Formula & System & Method & Remark & Activation barrier (from the adsorbed state) [eV] \\
\hline
(101)-oriented alpha-cristobalite SiO$_{2}$ with a silanol number of 4.9 OH/nm2 (all single silanols) & reaction La-O-H* + ZnEt2 → La-O-ZnEt* + C2H6 (next cycle's ligand exchange; following O-H* + LaCp3 → O-La(C5H5)2* + CpH and then O-La(C5H5)2* + H2O → O-La(C5H5)(OH)* + CpH and then O-La(C5H5)(OH)* + H2O → O-La(OH)2* + CpH; the grafted La is bonded to two O and two OH of the surface), lateral cell size 1.63 nm² & HSE06-D3(BJ)//r²SCAN+rVV10 & r2SCAN+rVV10 missed its lab check on barriers; a higher saddle may lie on the way; other bonds change too; the starting surface has a lower form & 0.63 \\